{"formula": "TcY/a-Al2O3", "xc": "r2SCAN meta-GGA", "remark": "a learned potential made the glass", "vacuum work function of the separated metal slab [eV]": 2.867, "unrelaxed W_sep [J/m^2]": 3.282}